At the LAK on r2SCAN geometries level, an O atom (bonded to 4 In; 3.52 Å from the defect) at an O vacancy (charge +2; the missing O was bonded to 1 In and 2 Ga; nearest metals Ga at 2.1 Å, Ga at 2.4 Å, Ga at 2.8 Å, In at 3.2 Å and Ga at 3.4 Å) in a-In-Ga-O (cation ratio In:Ga = 1:2) (remark: such values missed their lab check; a learned potential made the glass; includes a lasting rearrangement of the glass) shows a nuclear quadrupole coupling constant C_Q of ¹⁷O of 2.34 MHz.